DFT results

## the gas-phase dissociative ionization e⁻ + CrOF → CrO⁺ + F + 2 e⁻
r2SCAN-D4//ωB97X-D3(BJ) results
remark: not checked against measurements
thermochemical threshold energy at 0 K: 14.09 eV